Compound & System & Functional & Remark & Core-level C 1s binding-energy shift (relative to C bonded to 3 H and N in gaseous SiMe2(NMe2)2) [eV] \\
\hline
α-cristobalite SiO2(101) with 4.9 single silanols per nm² & C atom (in C5H15N2Si; bonded to 3 H and N; one of 4 alike) of the adsorbed product of the step O-H* + SiMe2(NMe2)2 → O-SiMe(NMe2)2* + CH4, coverage 0.61 per nm² & HSE06 ΔSCF on r2SCAN+rVV10 geometries & not checked against measurements; the product may have lower forms & 0.07 \\